DFT results

A sheet of Li2UBr6 in P-31c (1 layer) was studied in HISS (remark: not the ground state), where its electron effective mass equals 4.69 electron masses. Al2B2P3Sb in R3m, No. 160 was studied in HLE17, where its electron effective mass equals 0.24 electron masses.